Calculated properties

## AlPO4 with the CAN topology at 370 K and 3 bar
PBE-D3(BJ) results
energy relative to quartz: 10.4 kJ/mol per T

## AlAsO4 with ATO topology at 250 K and 2.5 bar
PBE-D3(BJ) results
energy relative to quartz: 10.9 kJ/mol per T

## SiGeO4 with the LAU topology at 190 K and 3 bar
PBE-D3(BJ) results
energy relative to quartz: 17.8 kJ/mol per T

## GeO2 with the ATS framework at 300 K and 6 bar
PBE-D3(BJ) results
energy relative to quartz: 13.8 kJ/mol per T